| Formula | Case | Method | Surface energy referenced to the bulk and molecular H2 [J/m²] |
|---|---|---|---|
| germanium-I(110) slab | 10.2 Å film, hydrogen-capped | DFT-PBE | 0.332 |